formula & system & method & remark & result \\
\hline
($\bar{1}$11)-oriented monoclinic HfO$_{2}$ after surface hydroxylation (2.3 × 10¹⁴ terminal and 2.3 × 10¹⁴ bridging OH groups/cm²) & surface O atom (bonded to 2 H and Hf; donating an H bond to O; 0.2 Å above the adsorbate-free surface's top heavy atom) beside intact adsorbed (3-aminopropyl)triethoxysilane, adsorbate coverage of 0.76 per nm² & PBEsol ΔSCF on r²SCAN+rVV10 geometries & its lab check passed, but had no case like this; partly dissociated, with a bond stretched by over 18%; a bond of the surface opens & E$_{B}$(O 1s) (adsorbate-free surface E$_{vac}$ = 0, calibrated to one experimental line) 538.82 eV; O 1s binding energy shift relative to the substrate peak 3.47 eV \\
(2×2) phase of fcc-site O on Ir(111) at 1/4 ML coverage & O atom (bonded to 3 Ir of the surface) of adsorbed atomic O, adsorbate coverage of 0.98 per nm² & PBEsol ΔSCF on r²SCAN+rVV10 geometries & - & E$_{B}$(O 1s) (E$_{F}$ = 0, calibrated to one experimental line) 530.44 eV \\
amorphous InGaZnO4 with 6.9 OH per nm² & surface O atom (bonded to H, Zn and Ga; donating an H bond to O; 0.5 Å below the adsorbate-free surface's top heavy atom) beside reacted MeOH (split into CH3O (on Ga) and H (on O)), coverage 0.86 per nm² & HSE06 ΔSCF on r²SCAN+rVV10 geometries & its lab check passed, but had no case like this; one small patch, and a learned potential made the glass; the surface is metastable, as it has a lower form; other products may be lower & E$_{B}$(O 1s) (adsorbate-free surface E$_{vac}$ = 0, calibrated to one experimental line) 536.18 eV; O 1s binding energy shift relative to the substrate peak 1.65 eV \\
α-cristobalite SiO$_{2}$(101) surface with 4.9 single silanol groups per nm² & surface O atom (bonded to H and Si, and to Al of the adsorbate; 0.1 Å below the adsorbate-free surface's top heavy atom) beside the adsorbed product of the step O-AlMe(OiPr)* + H → O-Al(OiPr)(CH2)* + H2 (earlier: AlMe2(OiPr) monomer binds at O-H and loses Me as CH4), adsorbate coverage of 0.61 per nm² & PBEsol ΔSCF on r²SCAN+rVV10 geometries & its lab check passed, but had no case like this; the product may have lower forms & E$_{B}$(O 1s) (adsorbate-free surface E$_{vac}$ = 0, calibrated to one experimental line) 539.87 eV; O 1s binding energy shift relative to the substrate peak 1.92 eV \\